GGA-PBE predicts that a (110) slab of Li2AgSn in Fm-3m, #225 (4.6 Å film) has a theoretical band gap of 0.0 eV.
GGA-PBEsol gives t-ZrO2 a theoretical band gap of 4.1 eV. Experimentally, it has a band gap of 5.8 eV (tetragonal).
RPBE predicts that CdHg3Te4 in P-43m has a theoretical band gap of 0.0 eV.
LDA predicts that Sn2GeSi5 in Amm2, #38 (remark: doubtful: the gap is so narrow that the bands may be crossed or inverted) has a theoretical band gap of 0.1 eV.